Simulation summary

With CCSD(T) with measured sublimation enthalpies, we obtain for the reaction 1/2 [RhCl3]2(g) + 3/2 HCOOH(g) → Rh(s) + 3/2 CO2(g) + 3 HCl(g) a reaction enthalpy ΔH at T = 298 K of -2.70 eV.

With HSE06, we obtain for RhSn4 (space group I4_1/acd, #142) (r2SCAN structure) a mean Fermi velocity v_F of 7.88 ×10⁵ m/s.

Calculations on the reaction Co(Me-amd)2* → Co(Me-amd)* + Me-amd* on Co/Si-terminated CoSi(100) (Me-amd: N,N'-dimethylacetamidinate) with rev-vdW-DF2 (remark: the barrier may be far too high, as the path may not begin at the reactant's lowest pose; DFT didn't follow the whole path) yield a r(Co···N) of the scissile bond in the transition structure of 2.07 Å, a magnitude of the TS imaginary frequency with the slab atoms held fixed of 256 1/cm, a net atomic Bader charges summed over the adsorbate in the transition state of -0.28 e and a ZPE correction to the forward barrier of -0.16 eV.

Calculations on N on the O site paired with Mg on the Si site in low quartz (SiO2) (charge 0, spin 1/2, about C1 symmetry, nucleus: Si with 4 O at 1.60 to 1.71 Å, 2.87 Å from the atom with the most spin) with HSE06 (remark: the isotropic part lacks core polarization) yield a Fermi-contact hyperfine coupling a for silicon-29 of -3.80 MHz and a ²⁹Si dipolar hyperfine coupling T (A∥ = a_iso + 2T) of -2.09 MHz.